First-principles data

A 2D slab of NbSeTe (P-3m1, trigonal) (3 layers thick) was studied in r²SCAN (remark: doubtful), where its E_vac − E_F equals 5.47 eV.

a (11-20)-oriented HfNbN2 surface (P-6m2, hexagonal) (7.6 Å thick layer) was studied in PBE, where its E_vac − E_F equals 3.99 eV.

Within RPBE, a (010)-oriented YSc2N3 surface (C2/m, monoclinic) (4.9 Å thick layer) is found to have an E_vac − E_F of 2.22 eV.

Within rVV10, the (110) surface of Hf2RuNi (Fm-3m) (11.4 Å film) is found to have an E_vac − E_F of 4.30 eV.

a (010)-oriented Ta2WCN2 surface (Amm2, orthorhombic) (4.4 Å thick layer) was studied in vdW-DF, where its E_vac − E_F equals 3.92 eV.

A 2D slab of Mg2SiSe6S (R3, rhombohedral) (2 layers thick) was studied in LDA (remark: doubtful), where its E_vac − E_F equals 5.30 eV.

a (100)-oriented BaCuRuAs2 surface (I-4m2, tetragonal) (8.3 Å thick layer) was studied in vdW-DF-cx, where its E_vac − E_F equals 3.68 eV.

The (010) surface of Pt3NiSi4 (P21/m) (8.8 Å film) was studied in LDA, where its E_vac − E_F equals 4.99 eV.